Calculated properties

| formula | system | theory | remark | energy of the uncleaved crystal above the bulk monoclinic phase (space group P21/c) [meV per cation] |
|---|---|---|---|---|
| a free-standing (001) film of 6 cation layers cut from tetragonal (P42/nmc) HfO2 | indexed on a 3.6 × 3.6 × 5.2 Å cell, with 2 HF taken up on each face per 25 Å² cell | r2SCAN+rVV10 | not checked against measurements | 127.8 |